DFT results

At the PBEsol level, ordered In₀.₄Ga₀.₂Al₀.₄As (Imm2) shows a hole conductivity effective mass (directional harmonic mean) of 0.096 m_0.

According to LDA, cubic aluminum arsenide (+3% [001]/[110] shear strain) has a hole conductivity effective mass (directional harmonic mean) of 0.241 m_0, an E(ε) − E(0) of 3.380 meV/atom and a shear stress of 1.607 GPa.